r²SCAN run on GaP (gallium(III) phosphide), v_P, net magnetization 0 μB (q = -1), 1 μB (q = -2) (remark: one charge is never the lowest (negative U); such values missed their lab check) finished: ΔE_rel at q = -1, initial geometry q = -2 = 0.32 eV, Huang–Rhys factor S for relaxation in charge state -1 from the geometry of charge state -2 = 21, effective phonon energy at charge -1, -1/-2 configuration coordinate = 14 meV, ΔE_rel at q = -2, initial geometry q = -1 = 0.23 eV, Huang–Rhys factor S for relaxation in charge state -2 from the geometry of charge state -1 = 16, effective phonon energy at charge -2, -1/-2 configuration coordinate = 13 meV
r²SCAN on r²SCAN+rVV10 geometries run on pristine monoclinic HfO2(-111), surface Hf atom (bonded to 6 O, and to F of the adsorbate; 1.6 Å below the adsorbate-free surface's top heavy atom; one of 3 alike) beside the adsorbed product of the step WF5* → WF4* + F* (earlier: WF6 dissociates at its bond to F), adsorbed at a surface density of 0.76 × 10¹⁴ per cm² (remark: the product may have lower forms) finished: Q_Bader of Hf (ground state) = 2.67 e, Q_Bader of Hf (final state, incl. core-hole charge) = 2.82 e
DD-r²SCAN run on m-zirconium oxide, vanadium atom occupying a Zr lattice site, net magnetization 1 μB (q = 0), 2 μB (q = -1) (remark: the host also self-traps holes; such values missed their lab check) finished: vertical emission energy for radiative capture of a hole by the defect in charge state -1 = 1.53 eV, vertical optical ionization energy, hole to the valence band, initial charge state 0 = 4.18 eV
PBEsol on HSE06 geometries run on quartz-type germanium oxide, nearest-neighbor Al_Ge–Si_Ge pair, charge 0, spin 1/2, about C1 symmetry, nucleus: Si with 4 O at 1.60 to 1.63 Å, part of the defect, 3.48 Å from the atom with the most spin (remark: HSE06, which gave the structure, may spread the hole too far) finished: local spin population from Voronoi analysis = -0.001 electrons
RPBE + harmonic transition-state theory on rescaled rev-vdW-DF2 geometries and vibrations run on outward diffusion of O at the stepped Ir(211) surface, the most weakly bound atom of an adsorbed layer of 5.5 O atoms/nm² (4 per cell), with the others left on the surface, from its most stable site up to 2.15 Å deep to that on the surface (remark: not checked against measurements; the highest saddle may be that of a move along the surface; rough, as the saddle is mainly a motion of other atoms; the saddle leads to a state with a displaced host atom) finished: base-10 logarithm of the rate constant in s⁻¹ at 200 °C = 13.0, base-10 logarithm of the rate constant in s⁻¹ at 300 °C = 13.1, base-10 logarithm of the rate constant in s⁻¹ at 400 °C = 13.1
rev-vdW-DF2 run on H on NiSi2(111), Si-terminated and precovered with 2.6 Si adatoms/nm², lateral cell area: 1.15 nm² finished: closest H(ads)–Si(surf) contact = 1.50 Å
DD-PBE0 on HSE06 geometries run on cubic yttrium(III) oxide, Ni_Y, charge 0, spin 1/2, on the Y site with 6 O at a mean 2.28 Å, about Ci symmetry, nucleus: O with 3 Y at 2.20 to 2.25 Å and 1 Ni at 2.33 Å, 2.33 Å from the atom with the most spin, mean of 2 alike finished: ¹⁷O hyperfine coupling (A_xx + A_yy + A_zz)/3 = -34.5 MHz, electron–nuclear dipolar coupling constant T for ¹⁷O (A∥ = A_iso + 2T) = -11.0 MHz, e²qQ/h for ¹⁷O = -2.39 MHz, local spin population from Voronoi analysis = 0.063 electrons
rev-vdW-DF2 run on RuF5 on C2H5-precovered Ru(0001) (4.9 C2H5/nm²), lateral cell area: 1.02 nm² (remark: this method missed its lab check on clean surfaces; the layer rearranges into a higher form than its reference, and a lower one may exist; the layer has a lower arrangement that the search missed; the search may have missed a lower arrangement of the layer) finished: adsorption energy ΔE_ads (exothermic negative) = -4.40 eV, shift in adsorption energy vs. the clean surface (positive if weaker) = 0.03 eV